DFT results

| formula | method | remark | thermodynamic threshold (T = 0 K) [eV] |
|---|---|---|---|
| gas-phase ion-pair formation e⁻ + InF3(NHMe2) → InF3⁻ + HNMe2⁺ + e⁻ | B2GP-PLYP-D3(BJ)//ωB97X-D3(BJ) | not checked against measurements | 7.41 |
| gas-phase dissociative ionization e⁻ + Zr(NMe2)3 → Zr(NMe2)2 + NMe2⁺ + 2 e⁻ | B2GP-PLYP-D3(BJ)//ωB97X-D3(BJ) | not checked against measurements; a ground state's spin is unsure; the ion is taken intact, though it has a lower isomer | 12.82 |
| the gas-phase dissociative ionization e⁻ + MgI(OH) → Mg(OH)⁺ + I + 2 e⁻ | ωB97M-V//ωB97X-D3(BJ) | not checked against measurements | 10.79 |
| gas-phase dissociative ionization e⁻ + MoMeCl3 → MoMeCl2 + Cl⁺ + 2 e⁻ | PBE0-D3(BJ)//ωB97X-D3(BJ) | not checked against measurements | 16.73 |